the second transition state in the aqueous cleavage of the Si-H bond of SiH(CH3)2-H (a cluster model of hydrogen-rich SiC or SiCO) by F⁻, 3 further explicit waters, etchant at 1 mol/L, associative path; at this point: Si-H breaks
functional: ωB97M-V/SMD//B3LYP-D4
WBI of the Si–H bond to the leaving group: 0.13
IAO charge on the central Si atom: 1.41 e
intrinsic atomic orbital (IAO) charge of the departing hydrogen: -0.46 e

intermediate in the aqueous cleavage of the Si-H bond of Si(OSiH3)2(SiH3)-H (a cluster model of silicon's native oxide) by F⁻ with NH4⁺, 3 further explicit waters, etchant at 1 mol/L, its parts already together, associative path; at this point: adduct
functional: ωB97M-V/SMD//B3LYP-D4
WBI of the Si–H bond to the leaving group: 0.86
IAO charge on the central Si atom: 1.21 e
intrinsic atomic orbital (IAO) charge of the departing hydrogen: -0.20 e
Wiberg bond index of the newly formed Si–F bond: 0.36

the second transition state in the aqueous cleavage of the Si-H bond of SiH2(NH2)-H (a cluster model of hydrogen-rich nitride or polysilazane) by OH⁻, 3 further explicit waters, etchant at 1 mol/L, associative path; at this point: H transfer
functional: ωB97M-V/SMD//B3LYP-D4
WBI of the Si–H bond to the leaving group: 0.85
IAO charge on the central Si atom: 1.01 e
intrinsic atomic orbital (IAO) charge of the departing hydrogen: -0.25 e

the second transition state in the aqueous oxidation of the Si-H bond of Si(OH)3-H by H2O2 with HF, 3 further explicit waters, etchant at 1 mol/L, its parts already together, multistep oxidation; at this point: H-O forms, Si-H breaks, O-O breaks and H transfer
functional: ωB97M-V/SMD//B3LYP-D4
WBI of the Si–H bond to the leaving group: 0.54
IAO charge on the central Si atom: 1.72 e
intrinsic atomic orbital (IAO) charge of the departing hydrogen: -0.20 e